First-principles data

GGA-PBEsol gives NbZr3O8 [P-4m2, tetragonal] (at 3 GPa) a change in cell volume of -1.484 %.
GGA-PBE predicts that Fe5Co2PdNi2 [P4/mmm] (at 4 GPa) has a change in cell volume of -2.055 %.
GGA-PBEsol gives ordered Mg0.5Zn0.5O [R3m, rhombohedral] (at 8 GPa) a change in cell volume of -5.226 %.
GGA-PBEsol gives ordered PbSe0.5Te0.5 [R-3m, rhombohedral] (at 1 GPa) a change in cell volume of -1.932 %.
GGA-PBE predicts that Al4SbPS3 [P-6m2, hexagonal] (at 2 GPa) has a change in cell volume of -2.765 %.
GGA-PBE gives TaNi2 [I4/mmm] (at 3 GPa) a change in cell volume of -1.404 %.
PBE+D3(BJ) predicts that ZrWAg2S4 [P3m1, trigonal] (at 1 GPa) has a change in cell volume of -1.166 %.
r2SCAN+rVV10 predicts that rhenium hexachloride (ReCl6) [R-3, rhombohedral] (at 4 GPa) has a change in cell volume of -12.04 %.
GGA-PBEsol gives Al3Ga3WO12 [R3, rhombohedral] (at 6 GPa) a change in cell volume of -2.561 %.
GGA-PBE gives alpha-quartz silica (at 10 GPa) a change in cell volume of -17.68 %.
GGA-PBEsol predicts that PbSnSSe [R3m, rhombohedral] (at 2 GPa) has a change in cell volume of -3.201 %.
DFT-LDA predicts that Pb2SnNbO6 [P4/mmm, tetragonal] (at 15 GPa) has a change in cell volume of -7.235 %.
DFT-LDA gives PbSi7C8 [P3m1, trigonal] (at 8 GPa) a change in cell volume of -3.555 %.
PBE+D3(BJ) gives MoReS4 [P-6m2, hexagonal] (at 6 GPa) a change in cell volume of -7.652 %.
PBE+D3(BJ) predicts that HfZrCl6 [P312] (at 4.5 GPa) has a change in cell volume of -11.68 %.
GGA-PBEsol gives ordered SnSe0.5Te0.5 [R-3m, rhombohedral] (at 1.5 GPa) a change in cell volume of -2.742 %.
r²SCAN gives Sr2ZrNbO6 [P4/mmm, tetragonal] (at 16 GPa) a change in cell volume of -7.420 %.
GGA-PBEsol gives Sn7Si5 [P3m1, trigonal] (at 1 GPa) a change in cell volume of -1.758 %.
GGA-PBEsol predicts that BaMnSb2 [I4/mmm] (at 4 GPa) has a change in cell volume of -7.577 %.
GGA-PBE predicts that NiAgCu2In2 [P-6m2, hexagonal] (at 4.5 GPa) has a change in cell volume of -3.914 %.
GGA-PBEsol predicts that ScZnAlC2 [P-4m2] (at 8 GPa) has a change in cell volume of -5.545 %.
r²SCAN predicts that BaTi2HfO6 [P4/mmm, tetragonal] (at 4 GPa) has a change in cell volume of -1.975 %.
r²SCAN predicts that RuCoSi4 [R-3m, rhombohedral] (at 1.5 GPa) has a change in cell volume of -0.778 %.
GGA-PBEsol predicts that PbHgSSe [R3m, rhombohedral] (at 2 GPa) has a change in cell volume of -2.865 %.
GGA-PBEsol gives Pb2TiSnO6 [P4/mmm, tetragonal] (at 15 GPa) a change in cell volume of -6.996 %.
GGA-PBE predicts that PbSn3S4 [R-3m, rhombohedral] (at 4.5 GPa) has a change in cell volume of -6.985 %.
GGA-PBEsol predicts that aluminum monoxycarbide (Al2CO) [P-6m2, hexagonal] (at 3 GPa) has a change in cell volume of -1.617 %.
r²SCAN gives Y3Si6N11 [P4bm] (at 3 GPa) a change in cell volume of -1.898 %.
GGA-PBE predicts that In2AlN3 [P-3m1] (at 8 GPa) has a change in cell volume of -3.887 %.
GGA-PBE predicts that In2CTe [R-3m, rhombohedral] (at 1.5 GPa) has a change in cell volume of -2.013 %.
GGA-PBE gives ordered Ta0.5Nb0.5Ru [I4/mmm, tetragonal] (at 7.5 GPa) a change in cell volume of -2.838 %.
GGA-PBE gives PbSn [I-4m2, tetragonal] (at 4 GPa) a change in cell volume of -7.682 %.